Simulation summary

Li2MgV4B10F2 [R-3m] by DFT (r2SCAN) => calculated density 3.51 g/cm^3, energy above the lowest-energy combination of other phases 85 meV atom⁻¹, E_coh per atom 5.70 eV per atom, DOS at the Fermi level 0.31 per eV per atom